[r²SCAN] Fe₂Ni₂PdPt₂ in No. 12 (remark: metallic, and in good metals electrons carry most of the heat): K/G = 3.16, longitudinal speed of sound = 4.75 km s⁻¹, transverse speed of sound = 2.24 km s⁻¹, v_m = 2.52 km s⁻¹, Debye temperature (Θ_D) = 318 K, glass limit of κ_lat = 0.92 W/m-K
[r²SCAN] Li₂AgBi₃Se₆ in No. 12: hole eff. mass (b direction) = 0.26 m0, hole eff. mass (c direction) = 0.34 m0, effective mass of holes normal to the (100) plane = 6.7 m0
[r2SCAN+rVV10] C16H10F8I2O3S in P-1: electron occupation of the 3p subshell per sulfur atom = 2.8, centre of gravity of the occupied S 3p states with respect to the top of the valence band = -4.60 eV, electron occupation of the 5p subshell per iodine atom = 4.8, centre of gravity of the occupied I 5p states with respect to the top of the valence band = -1.89 eV, electron occupation of the 2p subshell per fluorine atom = 5.2, centre of gravity of the occupied F 2p states with respect to the top of the valence band = -6.51 eV
[r2SCAN+rVV10] GaSnO₂Cl in No. 11: electron occupation of the 5p subshell per tin atom = 1.1, centre of gravity of the occupied Sn 5p states with respect to the top of the valence band = -2.71 eV, electron occupation of the 2p subshell per oxygen atom = 4.9, centre of gravity of the occupied O 2p states with respect to the top of the valence band = -3.85 eV, electron occupation of the 3p subshell per chlorine atom = 5.4, centre of gravity of the occupied Cl 3p states with respect to the top of the valence band = -2.36 eV